First-principles data

Y2IrIn in P4/mmm | DFT-PBEsol | lowest ω_opt(Γ) (< 0 if imaginary): 79.50 1/cm
Ru₃NiAl₆ in #38 | MACE-MPA-0 (machine-learned potential) | lowest ω_opt(Γ) (< 0 if imaginary): 128.2 1/cm
MnCo₅Zn₂ in #139 | DFT-PBEsol | lowest ω_opt(Γ) (< 0 if imaginary): 142.6 1/cm
Co₅NiCu in #160 | PET-OMat-S (machine-learned potential) | lowest ω_opt(Γ) (< 0 if imaginary): 61.22 1/cm
TiCoAl₂ in #160 | EAM (force field) (remark: doubtful: it relaxed to a cell whose proportions differ from the given one's by over 8%) | lowest ω_opt(Γ) (< 0 if imaginary): 93.78 1/cm
ZrNb₂MoN₄ in #156 | PET-MAD-S 1.6 (machine-learned potential) | lowest ω_opt(Γ) (< 0 if imaginary): 104.3 1/cm
MnAlSi in Pnma | DFT-PBEsol | lowest ω_opt(Γ) (< 0 if imaginary): 166.8 1/cm
Rb₂PdCl₃I in #38 | DFT-PBEsol | lowest ω_opt(Γ) (< 0 if imaginary): 42.90 1/cm
WCo2Ni in I-4m2 | SevenNet-0 (machine-learned potential) | lowest ω_opt(Γ) (< 0 if imaginary): 130.6 1/cm
Cr₅Co in #65 | DFT-PBEsol (remark: doubtful) | lowest ω_opt(Γ) (< 0 if imaginary): 166.8 1/cm
Ga₃SeS₂ in #8 | rVV10 | lowest ω_opt(Γ) (< 0 if imaginary): 60.02 1/cm
Cu3ZnAl2 in Imma | PET-OMAD-S (machine-learned potential) | lowest ω_opt(Γ) (< 0 if imaginary): -49.79 1/cm
Ru2AlSi in P4/mmm | PET-OMAD-S (machine-learned potential) | lowest ω_opt(Γ) (< 0 if imaginary): 117.9 1/cm
Pd2InGa in P4/mmm | PET-MAD-S 1.6 (machine-learned potential) | lowest ω_opt(Γ) (< 0 if imaginary): 77.46 1/cm
Ca3SiO4Br2 in P-1 | MACE-MPA-0 (machine-learned potential) | lowest ω_opt(Γ) (< 0 if imaginary): 58.99 1/cm
MgAgCu₂ in #119 | EAM (force field) | lowest ω_opt(Γ) (< 0 if imaginary): 103.9 1/cm
Ta₃Nb₂Au in #123 | PET-OMAD-S (machine-learned potential) | lowest ω_opt(Γ) (< 0 if imaginary): 63.34 1/cm
BaMg₂AgZn in #107 | DFT-PBEsol | lowest ω_opt(Γ) (< 0 if imaginary): 84.37 1/cm
Ti₄Ru in #166 | DFT-PBEsol | lowest ω_opt(Γ) (< 0 if imaginary): 163.0 1/cm
Hf2Zr3C2N3 in I4/mmm | PET-OMat-S (machine-learned potential) | lowest ω_opt(Γ) (< 0 if imaginary): 93.28 1/cm
Hf₂PdAu₃ in #99 | DFT-PBEsol | lowest ω_opt(Γ) (< 0 if imaginary): 69.29 1/cm
TiMnFeAl in #216 | MACE-MPA-0 (machine-learned potential) | lowest ω_opt(Γ) (< 0 if imaginary): 205.2 1/cm
Y2FeNiGe4 in Amm2 | DFT-PBEsol | lowest ω_opt(Γ) (< 0 if imaginary): 41.27 1/cm
NiCu₂Al in #119 | EAM (force field) | lowest ω_opt(Γ) (< 0 if imaginary): 158.9 1/cm
Ti3Cu4Si2 in P-62m | DFT-PBEsol | lowest ω_opt(Γ) (< 0 if imaginary): 135.0 1/cm
Nb₄SnSe₈ in #216 | DFT-PBEsol | lowest ω_opt(Γ) (< 0 if imaginary): -78.64 1/cm
Mg₂RuIn in #194 | MACE-MPA-0 (machine-learned potential) | lowest ω_opt(Γ) (< 0 if imaginary): 59.20 1/cm
IrRh₄In₅ in #123 | DFT-PBEsol | lowest ω_opt(Γ) (< 0 if imaginary): 50.21 1/cm
stannite Cu₂HgGeTe₄ | DFT-PBEsol | lowest ω_opt(Γ) (< 0 if imaginary): 35.88 1/cm
SrRuRhP₂ in #119 | DFT-PBEsol | lowest ω_opt(Γ) (< 0 if imaginary): 95.60 1/cm
FeIrPt₆ in #139 | DFT-r2SCAN | lowest ω_opt(Γ) (< 0 if imaginary): 79.35 1/cm
Sr₂Zn₃O₅ in #71 | rigid-ion Morse (force field) | lowest ω_opt(Γ) (< 0 if imaginary): 70.31 1/cm